AgCr2S4 (P2/m); r2SCAN; nearest-neighbour bond length d(Cr–S): 2.38 Å; nearest-neighbour bond length d(Ag–S): 2.57 Å
Rb2Hg2Te2Se (C2/m); r²SCAN+rVV10; nearest-neighbour bond length d(Hg–Se): 2.62 Å; nearest-neighbour bond length d(Hg–Te): 2.83 Å; nearest-neighbour bond length d(Rb–Se): 3.33 Å